PBEsol on HSE06 bands + spin-orbit coupling predicts that luzonite-type In$_{0.25}$Ga$_{0.75}$N (uniaxial strain ε = -1% along [110]) has a spherically averaged electron mobility μ$_{n}$ (300 K) of 2217 cm² V⁻¹ s⁻¹, a longitudinal electron mobility (parallel to stress, 300 K) of 2176 cm² V⁻¹ s⁻¹, a mean electron mobility transverse to the applied stress at 300 K of 2238 cm² V⁻¹ s⁻¹, a hole mobility μ$_{h}$ at 300 K (averaged over directions) of 74.65 cm² V⁻¹ s⁻¹, a hole mobility along the stress direction at 300 K of 138.0 cm² V⁻¹ s⁻¹ and a 300 K mobility of holes averaged over directions perpendicular to the stress of 42.97 cm² V⁻¹ s⁻¹. DFT (PBEsol) predicts that Cd2I3Cl3 (C2) has a mean separation ⟨d⟩ between iodine and its 2 closest neighbors of 2.691 Å and a mean separation ⟨d⟩ between chlorine and its 2 closest neighbors of 2.523 Å. DFT (r2SCAN) gives CsCo$_{2}$P$_{2}$ (I4/mmm, #139) (uniaxial strain ε = -1.6% along [001]) a volume of 19.4 A^3/atom. hybrid DFT (HSE06) gives SrAuP (P$\bar{6}$m2, #187) a volume of 23.3 A^3/atom. r²SCAN+SOC gives Ba$_{2}$F$_{5}$ (Ibam, #72) a volume of 16.8 A^3/atom. DFT (r2SCAN) predicts that W$_{3}$Mn (Fm$\bar{3}$m, #225) (remark: doubtful) has an average Fermi velocity of 4.355 10⁵ m/s. HSE12s gives GeS2 (Fdd2) (+1.6% uniaxial strain along [010], other dimensions held) a theoretical bandgap of 3.71 eV. Experiment gives unstrained GeS2 (amorphous) an optical gap of 3.2 eV (298 K, approximate). DFT (PBEsol) gives SnPbSi$_{2}$O$_{8}$ (Cmmm, #65) an electron effective mass of 0.21 m₀.